{"compound": "NaZn3Al", "space_group": "P6/mmm", "method": "DFT (r2SCAN)", "remark": "doubtful", "density of states within about 0.2 eV of the Fermi level [states/eV per atom]": 0.302}
{"compound": "ordered Cd0.5Hg0.5Te", "space_group": "R3m", "system": "uniaxially strained by +4.5% along [0001]", "method": "DFT-PBEsol", "theoretical band gap [eV]": 0.0}
{"compound": "Sr2PdCdO4", "space_group": "P4/mmm", "method": "DFT-PBEsol", "formation energy [eV per atom]": -1.6}
{"compound": "ordered In0.5Ga0.5S0.5Se0.5", "space_group": "P-6m2", "method": "PBE+D3(BJ)", "hole mass (harmonic mean over directions) [m_e]": 0.384, "shear modulus (Hill average) [GPa]": 16.94, "Young's modulus (Hill average) [GPa]": 42.93, "elastic constant C11 [GPa]": 80.90, "elastic constant C12 [GPa]": 24.60}
{"compound": "ZrWAg2S4", "space_group": "P3m1", "system": "under 0.5 GPa pressure", "method": "PBE+D3(BJ)", "lattice constant a [Å]": 3.289, "lattice constant c [Å]": 15.42, "density [g/cm³]": 7.117, "mean distance to the nearest neighbour [Å]": 2.461, "shortest distance from W to its first shell of neighbours [Å]": 2.426, "longest distance from W to its first shell of neighbours [Å]": 2.466}
{"compound": "MoCu2Al", "space_group": "F-43m", "method": "LAK", "theoretical band gap [eV]": 0.0}
{"compound": "In3AlNAs3", "space_group": "P3m1", "method": "HSE03", "theoretical band gap [eV]": 0.0}
{"compound": "TlAl2CAs", "space_group": "P4mm", "system": "(001) in-plane biaxial strain of +1%", "method": "revTPSS", "remark": "doubtful", "density of states within about 0.2 eV of the Fermi level [states/eV per atom]": 0.068}